Ta<sub>3</sub>NbN<sub>4</sub> (C2, No. 5) (under +3.38% shear between [010] and [100]) was studied in r2SCAN meta-GGA (remark: doubtful), where its CBM effective mass equals 0.58 m₀.